Computed values

Co4Mn2SiGe in P4/mmm, #123 by HSE06 -> volume 11 Å³/atom
Bi2NiCoZr2 in P-4m2, #115 by PBEsol -> volume 20 Å³/atom